[PET-OMAD-S (machine-learned potential)] HfZr2Nb2N5 in R3m, no. 160: volume = 11.2 Å³/atom
[HSE03] PbSc2B2Se7 in R32, no. 155: calculated band gap = 2.53 eV
[GGA-PBEsol] ZnCdIn4Se8 in C2, no. 5: hole mass (harmonic mean over directions) = 0.231 m_e
[PET-MAD-S 1.6 (machine-learned potential)] Ta4WVC6 in P3m1, no. 156: volume = 10.6 Å³/atom
[GGA-PBE] cubic BaTiO3 in Pm-3m, -1% biaxial strain in the (111) plane: mean electron mass = 0.59 m_e; vs expt.: unstrained BaTiO3 (P4mm): electron mass 6.5 m_e
[GGA-PBEsol] Ge3C in P-4m2: energy of formation = 0.52 eV/atom
[GW (G0W0 from PBE)] cubic lithium bismuthide, uniaxial strain ε = -0.75% along [111]: calculated band gap = 0.95 eV; vs expt.: unstrained Li3Bi (Fm-3m): band gap 0.7 eV (thermal gap)
[GGA-PBE] Ti2NbVSe8 in Pmmm, no. 47: density of states within about 0.4 eV of the Fermi level = 0.547 states/eV per atom, spin polarisation near the Fermi level = 33.09 %, largest spin moment on one atom = 1.204 μB